Calculated properties

DFT-r2SCAN gives an O atom (bonded to 1 Ga and 2 Zn; 3.23 Å from the defect) at an O vacancy holding one H (charge -1; as H on metal; the missing O was bonded to 1 In, 1 Ga and 2 Zn; nearest metals Ga at 1.8 Å, Zn at 2.1 Å, In at 2.4 Å, Zn at 2.7 Å and Ga at 3.2 Å) in amorphous In-Ga-Zn oxide (In:Ga:Zn = 3:2:1) (remark: such values missed their lab check; a learned potential made the glass; it may ionize in a larger cell; metals trap two of the electrons, and in HSE06 such forms are almost never as stable as charge +1; the sign means little, as η is near 1) a ¹⁷O NMR quadrupolar coupling parameter C_Q of -3.97 MHz and an asymmetry η_Q of the quadrupole coupling tensor of 0.90.
LAK on r2SCAN geometries gives an O atom (bonded to 1 In and 2 Ga; to 2 In and 1 Ga without the defect; 2.40 Å from the defect) at interstitial H (charge -1; as H on metal; nearest metals Zn at 1.7 Å, Ga at 2.0 Å, In at 2.2 Å, In at 2.3 Å and Zn at 2.9 Å) in non-crystalline In–Ga–Zn oxide with [In]:[Ga]:[Zn] = 2:3:1 (remark: such values missed their lab check; a learned potential made the glass; usually not the lowest form at this charge) a ¹⁷O NMR quadrupolar coupling parameter C_Q of -3.73 MHz.
HSE06 on r2SCAN geometries predicts that an O atom (bonded to 4 In; 3.93 Å from the defect) at an O vacancy holding two H (charge 0; as two H on metals; the missing O was bonded to 3 In and 1 Zn; nearest metals In at 2.2 Å, Zn at 2.2 Å, In at 2.3 Å, In at 2.5 Å and Ga at 3.2 Å) in non-crystalline In–Ga–Zn oxide with [In]:[Ga]:[Zn] = 4:1:1 (remark: such values missed their lab check; a learned potential made the glass) has a ¹⁷O NMR quadrupolar coupling parameter C_Q of 2.34 MHz.
DFT-r2SCAN gives an O atom (bonded to 1 In, 1 Ga and 1 Zn; 2.90 Å from the defect) at an O vacancy holding one H (charge -1; as H on metal; the missing O was bonded to 1 In and 2 Ga; nearest metals Ga at 1.9 Å, In at 2.0 Å, Ga at 2.5 Å, Zn at 2.7 Å and In at 3.1 Å) in non-crystalline In–Ga–Zn oxide with [In]:[Ga]:[Zn] = 1:2:1 (remark: such values missed their lab check; a learned potential made the glass; metals trap two of the electrons, and in HSE06 such forms are almost never as stable as charge +1; includes a lasting rearrangement of the glass) a ¹⁷O NMR quadrupolar coupling parameter C_Q of 4.83 MHz and an asymmetry η_Q of the quadrupole coupling tensor of 0.87.
LAK on r2SCAN geometries gives an O atom (bonded to 1 In and 2 Ga at 1.91 to 2.10 Å) in amorphous In-Ga-O with In:Ga = 1:2 (sample 7, generated by quenching, no defect introduced) (remark: such values missed their lab check; a learned potential made the glass) a ¹⁷O NMR quadrupolar coupling parameter C_Q of 5.13 MHz.
HSE06 on r2SCAN geometries predicts that an O atom (bonded to 3 In and 1 Zn; 3.51 Å from the defect) at interstitial H (charge +1; as a hydroxyl; nearest metals In at 2.5 Å, In at 2.6 Å, In at 2.7 Å, Ga at 2.7 Å and Zn at 3.0 Å) in non-crystalline In–Ga–Zn oxide with [In]:[Ga]:[Zn] = 5:1:6 (remark: such values missed their lab check; a learned potential made the glass) has a ¹⁷O NMR quadrupolar coupling parameter C_Q of 3.99 MHz.
DFT-r2SCAN gives an O atom (bonded to 2 In, 1 Ga and 1 Zn; 2.71 Å from the defect) at interstitial H (charge -1; as a hydroxyl; nearest metals Ga at 2.4 Å, In at 2.5 Å, Ga at 2.7 Å, Zn at 2.7 Å and In at 2.7 Å) in non-crystalline In–Ga–Zn oxide with [In]:[Ga]:[Zn] = 2:1:1 (remark: such values missed their lab check; a learned potential made the glass; metals trap two of the electrons, and in HSE06 such forms are almost never as stable as charge +1; includes a lasting rearrangement of the glass) a ¹⁷O NMR quadrupolar coupling parameter C_Q of 1.84 MHz and an asymmetry η_Q of the quadrupole coupling tensor of 0.27.
DFT-r2SCAN predicts that an O atom (bonded to 3 In and 1 Zn; 3.31 Å from the defect) at interstitial H (charge -1; as H on metal; nearest metals In at 1.9 Å, In at 2.0 Å, Zn at 2.8 Å, In at 2.9 Å and Zn at 3.1 Å) in amorphous In-Zn oxide (In:Zn = 1:2) (remark: such values missed their lab check; a learned potential made the glass; usually not the lowest form at this charge) has a ¹⁷O NMR quadrupolar coupling parameter C_Q of 2.16 MHz and an asymmetry η_Q of the quadrupole coupling tensor of 0.85.
DFT-r2SCAN gives an O atom (bonded to 1 In, 1 Ga and 1 Zn; 3.24 Å from the defect) at an O vacancy with one H 3.9 Å away (charge -1; as H on metal; the missing O was bonded to 2 In and 1 Zn; the metals nearest to the vacant site are Ga at 1.1 Å, Zn at 1.8 Å, Zn at 2.0 Å, In at 3.3 Å and Zn at 3.4 Å) in non-crystalline In–Ga–Zn oxide with [In]:[Ga]:[Zn] = 3:1:1 (remark: such values missed their lab check; a learned potential made the glass; it may ionize in a larger cell; metals trap two of the electrons, and in HSE06 such forms are almost never as stable as charge +1) a ¹⁷O NMR quadrupolar coupling parameter C_Q of 4.84 MHz and an asymmetry η_Q of the quadrupole coupling tensor of 0.52.
HSE06 on r2SCAN geometries gives an O atom (bonded to 1 In and 3 Ga; 3.78 Å from the defect) at interstitial H (charge +1; as a hydroxyl; nearest metals Ga at 2.4 Å, Ga at 2.5 Å, Ga at 2.7 Å, Ga at 2.7 Å and In at 3.5 Å) in amorphous In-Ga-O with In:Ga = 1:5 (remark: such values missed their lab check; a learned potential made the glass; includes a lasting rearrangement of the glass) a ¹⁷O NMR quadrupolar coupling parameter C_Q of 2.68 MHz.
HSE06 on r2SCAN geometries predicts that an O atom (bonded to 1 In, 1 Ga and 2 Zn; 3.31 Å from the defect) at an O vacancy holding one H (charge +1; as H on metal; the missing O was bonded to 4 Zn; nearest metals Zn at 1.8 Å, Zn at 2.1 Å, Zn at 2.7 Å, Zn at 2.8 Å and Ga at 3.5 Å) in amorphous In-Ga-Zn oxide (In:Ga:Zn = 1:3:6) (remark: such values missed their lab check; a learned potential made the glass) has a ¹⁷O NMR quadrupolar coupling parameter C_Q of -3.76 MHz.
LAK on r2SCAN geometries gives an O atom (bonded to 1 Ga and 2 Zn; 2.25 Å from the defect) at an O vacancy (charge +2; the missing O was bonded to 2 Ga and 2 Zn; nearest metals Ga at 2.1 Å, Zn at 2.2 Å, Ga at 2.4 Å, Ga at 3.5 Å and Zn at 3.5 Å) in amorphous Ga-Zn-O with Ga:Zn = 2:1 (remark: such values missed their lab check; a learned potential made the glass; includes a lasting rearrangement of the glass) a ¹⁷O NMR quadrupolar coupling parameter C_Q of 6.03 MHz.
LAK on r2SCAN geometries predicts that an O atom (bonded to 1 Ga and 3 Zn; 3.91 Å from the defect) at an O vacancy holding one H (charge -1; as H on metal; the missing O was bonded to 2 Ga and 1 Zn; nearest metals Ga at 1.4 Å, Ga at 2.0 Å, Zn at 2.0 Å, Ga at 3.3 Å and Ga at 3.5 Å) in amorphous Ga-Zn oxide (Ga:Zn = 1:1) (remark: such values missed their lab check; a learned potential made the glass; metals trap two of the electrons; includes a lasting rearrangement of the glass) has a ¹⁷O NMR quadrupolar coupling parameter C_Q of -2.82 MHz.
DFT-r2SCAN predicts that an O atom (bonded to 2 In and 1 Ga; 3.29 Å from the defect) at interstitial H (charge +1; as a hydroxyl; nearest metals In at 2.6 Å, In at 2.7 Å, Ga at 2.7 Å, In at 2.8 Å and In at 3.0 Å) in non-crystalline In–Ga–Zn oxide with [In]:[Ga]:[Zn] = 2:1:2 (remark: such values missed their lab check; a learned potential made the glass) has a ¹⁷O NMR quadrupolar coupling parameter C_Q of 4.24 MHz and an asymmetry η_Q of the quadrupole coupling tensor of 0.10.
LAK on r2SCAN geometries predicts that an O atom (bonded to 3 Ga at 1.85 to 1.89 Å) (the higher in coupling of 2 such) in amorphous Ga-Zn-O with Ga:Zn = 5:1 (sample 7, generated by quenching, no defect introduced) (remark: such values missed their lab check; a learned potential made the glass) has a ¹⁷O NMR quadrupolar coupling parameter C_Q of 5.30 MHz.
DFT-r2SCAN predicts that an O atom (neighbours In at 2.06 Å (which has 6 O), In at 2.09 Å (6 O), In at 2.16 Å (6 O); 3.84 Å from the defect) at an O vacancy holding one H (charge -1; as H on metal; the missing O was bonded to 1 In and 3 Zn; nearest metals In at 1.6 Å, Zn at 2.0 Å, Zn at 2.0 Å, Zn at 2.2 Å and Zn at 3.1 Å) in non-crystalline In–Ga–Zn oxide with [In]:[Ga]:[Zn] = 2:1:3 (remark: such values missed their lab check; a learned potential made the glass; it may ionize in a larger cell; metals trap two of the electrons, and in HSE06 such forms are almost never as stable as charge +1) has a ¹⁷O NMR quadrupolar coupling parameter C_Q of 3.96 MHz and an asymmetry η_Q of the quadrupole coupling tensor of 0.84.
HSE06 on r2SCAN geometries gives an O atom (bonded to 2 In and 2 Ga; 3.58 Å from the defect) at an O vacancy holding two H (charge +2; as one H on metal and a hydroxyl; the missing O was bonded to 4 In; nearest metals In at 2.1 Å, In at 2.2 Å, In at 2.5 Å, In at 2.6 Å and Ga at 3.6 Å) in amorphous In-Ga-O with In:Ga = 2:1 (remark: such values missed their lab check; a learned potential made the glass) a ¹⁷O NMR quadrupolar coupling parameter C_Q of -3.19 MHz.
HSE06 on r2SCAN geometries gives an O atom (bonded to 2 In and 2 Zn; 3.25 Å from the defect) at an O vacancy (charge 0; the missing O was bonded to 1 In and 3 Zn; nearest metals Zn at 1.7 Å, Zn at 1.7 Å, Zn at 1.7 Å, In at 2.5 Å and In at 3.4 Å) in amorphous In-Zn oxide (In:Zn = 1:5) (remark: such values missed their lab check; a learned potential made the glass; the sign means little, as η is near 1) a ¹⁷O NMR quadrupolar coupling parameter C_Q of -1.78 MHz.
HSE06 on r2SCAN geometries gives an O atom (bonded to 3 In; 2.85 Å from the defect) at interstitial H (charge -1; as a hydroxyl; nearest metals In at 2.5 Å, In at 2.6 Å, In at 2.6 Å, In at 2.7 Å and In at 3.0 Å) in amorphous In2O3 (remark: such values missed their lab check; a learned potential made the glass; it may ionize in a larger cell; metals trap two of the electrons, and in HSE06 such forms are almost never as stable as charge +1; includes a lasting rearrangement of the glass; the sign means little, as η is near 1) a ¹⁷O NMR quadrupolar coupling parameter C_Q of 4.21 MHz.
LAK on r2SCAN geometries predicts that an O atom (neighbours Zn at 2.06 Å (which has 4 O), In at 2.14 Å (3 O), In at 2.18 Å (6 O), In at 2.22 Å (6 O); 2.82 Å from the defect) at an O vacancy holding one H (charge -1; as H on metal; the missing O was bonded to 3 In; nearest metals In at 1.8 Å, In at 2.1 Å, In at 2.7 Å, In at 3.5 Å and In at 3.6 Å) in amorphous In-Zn oxide (In:Zn = 2:1) (remark: such values missed their lab check; a learned potential made the glass; it may ionize in a larger cell; metals trap two of the electrons, and in HSE06 such forms are almost never as stable as charge +1; the sign means little, as η is near 1) has a ¹⁷O NMR quadrupolar coupling parameter C_Q of 1.17 MHz and an asymmetry η_Q of the quadrupole coupling tensor of 0.82.
LAK on r2SCAN geometries gives an O atom (bonded to 2 In and 2 Ga; 3.40 Å from the defect) at interstitial H (charge +1; as a hydroxyl; nearest metals Zn at 2.5 Å, Zn at 2.5 Å, In at 2.6 Å, In at 2.7 Å and In at 2.8 Å) in non-crystalline In–Ga–Zn oxide with [In]:[Ga]:[Zn] = 1:3:2 (remark: such values missed their lab check; a learned potential made the glass) a ¹⁷O NMR quadrupolar coupling parameter C_Q of -2.73 MHz.
HSE06 on r2SCAN geometries predicts that an O atom (bonded to 1 In, 1 Ga and 2 Zn; 2.93 Å from the defect) at an O vacancy with one H 2.1 Å away (charge -1; as H on metal; the missing O was bonded to 2 Ga and 1 Zn; the metals nearest to the vacant site are Ga at 1.4 Å, Ga at 1.4 Å, Zn at 2.1 Å, In at 3.1 Å and Zn at 3.1 Å) in non-crystalline In–Ga–Zn oxide with [In]:[Ga]:[Zn] = 1:1:2 (remark: such values missed their lab check; a learned potential made the glass; metals trap two of the electrons, and in HSE06 such forms are almost never as stable as charge +1; the sign means little, as η is near 1) has a ¹⁷O NMR quadrupolar coupling parameter C_Q of 2.17 MHz.
HSE06 on r2SCAN geometries predicts that an O atom (bonded to 3 In and 1 Zn; 3.66 Å from the defect) at an O vacancy holding one H (charge -1; as H on metal; the missing O was bonded to 2 In and 1 Ga; nearest metals In at 1.8 Å, In at 1.8 Å, Ga at 2.1 Å, In at 3.1 Å and Ga at 3.2 Å) in amorphous In-Ga-Zn oxide (In:Ga:Zn = 4:2:3) (remark: such values missed their lab check; a learned potential made the glass; it may ionize in a larger cell; metals trap two of the electrons, and in HSE06 such forms are almost never as stable as charge +1; the sign means little, as η is near 1) has a ¹⁷O NMR quadrupolar coupling parameter C_Q of -3.25 MHz.
DFT-r2SCAN predicts that an O atom (bonded to 3 Ga; 2.89 Å from the defect) at an O vacancy (charge +2; the missing O was bonded to 1 In, 2 Ga and 1 Zn; nearest metals Ga at 1.9 Å, Zn at 2.2 Å, In at 2.3 Å, Ga at 2.4 Å and Ga at 3.5 Å) in amorphous In-Ga-Zn oxide (In:Ga:Zn = 1:4:1) (remark: such values missed their lab check; a learned potential made the glass; includes a lasting rearrangement of the glass) has a ¹⁷O NMR quadrupolar coupling parameter C_Q of 5.64 MHz and an asymmetry η_Q of the quadrupole coupling tensor of 0.33.
HSE06 on r2SCAN geometries predicts that an O atom (bonded to 2 Ga and 2 Zn; 3.06 Å from the defect) at an O vacancy holding two H (charge +2; as one H on metal and a hydroxyl; the missing O was bonded to 4 Zn; nearest metals Zn at 1.8 Å, Zn at 1.9 Å, Zn at 2.1 Å, Zn at 2.4 Å and Zn at 3.4 Å) in amorphous Ga-Zn-O with Ga:Zn = 1:2 (remark: such values missed their lab check; a learned potential made the glass) has a ¹⁷O NMR quadrupolar coupling parameter C_Q of 2.11 MHz.
DFT-r2SCAN gives an O atom (bonded to 1 Ga and 2 Zn; 3.68 Å from the defect) at an O vacancy (charge +2; the missing O was bonded to 1 Ga and 3 Zn; nearest metals Zn at 2.0 Å, Zn at 2.4 Å, Zn at 2.6 Å, Ga at 2.6 Å and Zn at 3.0 Å) in amorphous Ga-Zn oxide (Ga:Zn = 1:5) (remark: such values missed their lab check; a learned potential made the glass) a ¹⁷O NMR quadrupolar coupling parameter C_Q of 3.34 MHz and an asymmetry η_Q of the quadrupole coupling tensor of 0.58.
r2SCAN with semicore states predicts that an O atom (bonded to 3 Ga at 1.87 to 2.01 Å) in amorphous In-Ga-O with In:Ga = 1:1 (sample 7, generated by quenching, no defect introduced) (remark: such values missed their lab check; a learned potential made the glass) has a ¹⁷O NMR quadrupolar coupling parameter C_Q of 5.07 MHz.
HSE06 on r2SCAN geometries gives an O atom (bonded to 1 In and 3 Zn; 3.20 Å from the defect) at an O vacancy (charge 0; the missing O was bonded to 1 In and 3 Zn; nearest metals Zn at 1.8 Å, Zn at 1.9 Å, In at 2.2 Å, Zn at 2.8 Å and Zn at 3.4 Å) in amorphous In-Zn-O with In:Zn = 1:3 (remark: such values missed their lab check; a learned potential made the glass) a ¹⁷O NMR quadrupolar coupling parameter C_Q of 3.32 MHz.
LAK on r2SCAN geometries gives an O atom (bonded to 3 In and 1 Zn; 2.67 Å from the defect) at an O vacancy with one H 2.6 Å away (charge -1; as H on metal; the missing O was bonded to 2 In and 1 Zn; the metals nearest to the vacant site are In at 1.5 Å, In at 1.9 Å, Zn at 3.3 Å, Zn at 3.4 Å and Zn at 3.5 Å) in amorphous InGaZnO4 of low density (5.53 g/cm³) (remark: such values missed their lab check; a learned potential made the glass; the structure isn't a minimum in HSE06; metals trap two of the electrons, and in HSE06 such forms are almost never as stable as charge +1) a ¹⁷O NMR quadrupolar coupling parameter C_Q of 2.06 MHz.
LAK on r2SCAN geometries gives an O atom (bonded to 3 In and 1 Zn; 3.67 Å from the defect) at an O vacancy (charge +2; the missing O was bonded to 2 In and 2 Zn; nearest metals Zn at 2.4 Å, In at 2.5 Å, Zn at 2.7 Å, In at 2.8 Å and Zn at 2.9 Å) in amorphous In-Zn oxide (In:Zn = 1:1) (remark: such values missed their lab check; a learned potential made the glass) a ¹⁷O NMR quadrupolar coupling parameter C_Q of -2.00 MHz.
HSE06 on r2SCAN geometries predicts that an O atom (bonded to 3 In and 1 Zn; 3.89 Å from the defect) at an O vacancy holding one H (charge -1; as H on metal; the missing O was bonded to 3 In and 1 Zn; nearest metals In at 2.1 Å, In at 2.1 Å, Zn at 2.2 Å, In at 2.6 Å and Zn at 3.7 Å) in non-crystalline In–Ga–Zn oxide with [In]:[Ga]:[Zn] = 10:1:1 (remark: such values missed their lab check; a learned potential made the glass; it may ionize in a larger cell; metals trap two of the electrons, and in HSE06 such forms are almost never as stable as charge +1) has a ¹⁷O NMR quadrupolar coupling parameter C_Q of 3.39 MHz.